DFT results

| formula | space group | system | method | mean atomic volume [Å^3/atom] |
|---|---|---|---|---|
| V8Ga4BC3 | R3m | -1.6% biaxial strain in the (0001) plane | PET-MAD-S 1.6 (machine-learned potential) | 11.7 |
| NS2 | P-1 | at 4.5 GPa | HSE06+D3 | 15.5 |
| Au3 Pt2 | R3̄m, rhombohedral | 4 GPa | GGA-PBEsol | 15.8 |
| PuSe2 | P4/nmm | - | PET-OMat-S (machine-learned potential) | 23.1 |
| Ta5Ga3 | I4/mcm | +0.8% biaxial strain in the (110) plane | PET-MAD-S 1.6 (machine-learned potential) | 16.8 |
| AgCuSnTe3 | P21/m | - | r²SCAN | 26.6 |
| Al1 B1 Na2 Se4 | I4̄, tetragonal | - | r²SCAN | 22.9 |
| Cs1 La1 O6 Rb1 Ru1 | F4̄3m, cubic | - | r²SCAN | 16.0 |